According to r²SCAN, Cr3Si-type Ti3Pt has a near-Fermi-level density of states (DOS, window half-width ≈ 0.4 eV) of 1.171 states/eV per atom. At the PET-OMat-S (machine-learned potential) level, CsRbH2Br4 [I422] shows a C44 of 4.22 GPa, a highest zone-center phonon frequency of the computed cell of 902.5 cm-1, a Poisson's ratio (Hill) of 0.286, a longitudinal wave velocity of the polycrystalline aggregate of 2.214 km s⁻¹, a polycrystalline shear wave velocity of 1.213 km s⁻¹ and a Debye temperature from elastic constants of 123.1 K.